crystal & space group & functional & E_f [eV/atom] \\
\hline
ScTaCo2Bi2 & Pmn21 & SevenNet-0 (machine-learned potential) & -0.22 \\
Ru2CoCu & P-6m2 & DFT-PBEsol & 0.22 \\